Calculations on NaIn2AlF6 (Fm-3m) with r2SCAN yield an E_hull (compound itself excluded from the hull) of 48 meV per atom. With r2SCAN, we obtain for Y2Th5O13 (P1) an E_hull (compound itself excluded from the hull) of 60 meV per atom.